{"compound": "monoclinic CuZnGaSe3(010) surface", "space_group": "Cm, #8", "system": "thickness t = 7.9 Å", "method": "DFT-PBEsol", "theoretical E_g [eV]": 1.25}
{"compound": "monoclinic ZnPSeS2", "space_group": "C2/m, #12", "method": "HISS+SOC", "theoretical E_g [eV]": 3.35}